Simulation summary

amorphous phase of InGaZnO₄ (270 K/ps quench), Ga atom (bonded to 5 O at 1.82 to 2.02 Å), undefected host, quenched structure no. 7 by r²SCAN (remark: such values missed their lab check; a learned potential made the glass) => quadrupole interaction constant C_Q of the ⁷¹Ga nucleus -11.0 MHz, EFG asymmetry parameter η 0.28
a-SiO₂ (F coverage: 4.1 nm⁻²), Mo(CO)6 adsorbed, 1.45 nm² of surface per supercell by optB88-vdW//r2SCAN+rVV10 (remark: not checked against measurements; one patch of a glass that a learned potential made; the slab has a lower form) => adsorption energy of the intact molecule, negative when bound -0.83 eV
clean molybdenum (110) surface, reaction Mo(MeCp)(CO)2(NO) → O* + C8H7MoNO2* (Mo(MeCp)(CO)2(NO) = dicarbonyl(methylcyclopentadienyl)(nitrosyl)molybdenum) at a full inhibitor layer of (dimethylamino)trimethylsilane (bound by SiMe3(NMe2) → SiC5H14N* + ½ H2; 2.0 per nm²), 1.54 nm² of surface per supercell by rev-vdW-DF2//r2SCAN+rVV10 (remark: not checked against measurements; the inhibitors move aside, over an unknown barrier; the top may be a constrained point on the way into the layer) => transition-state energy relative to the separated reactants -0.08 eV, TS energy on the inhibited surface relative to that on the uninhibited surface, each at its best site 6.07 eV
loss of one H atom from adsorbed CCHCHCHCC to the Ru(101̄5) surface, leaving CCHCCHCC* and H* by rev-vdW-DF2 (remark: not checked against measurements) => energy of reaction with all species adsorbed separately 0.53 eV
P substituting for Ni at the Σ3 (111)[11̄0] symmetric tilt grain boundary in CsCl-type NiAl, 7.04 solute atoms/nm² by PBEsol + Landauer transport (remark: the same calculation in r2SCAN missed its lab check on pure metals' clean boundaries; the solute changed the boundary's structure; may not be converged) => additional specific resistance due to the solute 0.288 fΩ m², Sharvin-corrected specific resistance 0.968 fΩ m², electron reflection coefficient R (mean) 51.2 %, ballistic Landauer conductance per unit area 0.5288 ×10¹⁵ S/m²
thiophene adsorbed on amorphous HfO2 with 6.7 OH per nm², molecular adsorbate, areal density 0.84 nm⁻² by r2SCAN+rVV10 (remark: one small patch, and a learned potential made the glass) => adsorption-induced deformation energy of the surface 0.04 eV, E(adsorbate in adsorbed geometry) − E(relaxed free adsorbate) 0.01 eV, adsorbate-surface interaction energy E_int at the adsorbed geometry -0.83 eV, nonlocal dispersion component of E_ads -0.44 eV